Calculations on K2TlTaTe4 in I-42m with r2SCAN+rVV10 yield a magnetization M of 0.00 μ_B/atom.
Calculations on YRu3Ga2 in P6/mmm with DFT (r2SCAN) yield a magnetization M of 0.41 μ_B/atom.